formula & symmetry & theory & result \\
\hline
TaV2Ni6Cd3 & Cmmm & GGA-PBEsol & lowest zone-center optical phonon frequency (negative if imaginary) 92.07 cm^-1 \\
Sr2SeI2 & R-3m & LDA & lowest zone-center optical phonon frequency (negative if imaginary) 50.20 cm^-1 \\
CsNa2VO4 & I-42m & PET-MAD-S 1.6 (machine-learned potential) & lowest zone-center optical phonon frequency (negative if imaginary) 87.94 cm^-1 \\
ScInAl2N4 & C2/m & GGA-PBEsol & lowest zone-center optical phonon frequency (negative if imaginary) 163.8 cm^-1; ⟨ε_∞⟩ 7.522; n_∞ (orientational average) 2.743 \\
FeSnNi6 & P4/mmm & MACE-MPA-0 (machine-learned potential) & lowest zone-center optical phonon frequency (negative if imaginary) 75.40 cm^-1 \\
Cd2Hg2Se3Te & P3m1 & PET-MAD-S 1.6 (machine-learned potential) & lowest zone-center optical phonon frequency (negative if imaginary) 15.71 cm^-1 \\
Zr4Ti2VBi & Amm2 & GGA-PBEsol & lowest zone-center optical phonon frequency (negative if imaginary) 65.19 cm^-1 \\
Na2SiN2 & C2/m & GGA-PBEsol & lowest zone-center optical phonon frequency (negative if imaginary) 108.2 cm^-1 \\
MgCdGe & F-43m & PET-OMAD-S (machine-learned potential) & lowest zone-center optical phonon frequency (negative if imaginary) 134.0 cm^-1 \\
OsGaO4 & P2_1/c & MACE-MPA-0 (machine-learned potential) & lowest zone-center optical phonon frequency (negative if imaginary) 99.41 cm^-1 \\
HgCd3SeTe3 & Cm & GGA-PBEsol & lowest zone-center optical phonon frequency (negative if imaginary) 23.98 cm^-1 \\
Co2Cu3Al4 & Pmmm & PET-OMat-S (machine-learned potential) & lowest zone-center optical phonon frequency (negative if imaginary) -126.5 cm^-1 \\